- Li2MgZrO4 [I-4m2]: HSE06 hybrid DFT calculated VBM–CBM gap 4.77 eV
- orthorhombic Ge1 Sc1 Te4 [Cmc2<sub>1</sub>]: r²SCAN+rVV10 calculated VBM–CBM gap 0.00 eV